DFT results

Hf3ZrO8 in Pmm2 (+2% uniaxial strain along [010]) was studied in PBE, where its calculated lowest direct bandgap equals 4.408 eV. Within PBEsol, FePtPd₂Ni₄ in Pmm2 (+1% (010) biaxial strain) is found to have a net magnetic moment μ of 0.8 μ_B/atom. Within TPSS, Mg₃Cd₄HgSe₈ in Pm is found to have an average electron effective mass of 0.12 m_0. Within LDA, Al3In in Pm-3m (+1.5% biaxial strain in the (111) plane) is found to have a frequency of the lowest Γ-point optical mode (negative values denote imaginary frequencies) of 67.80 cm^-1.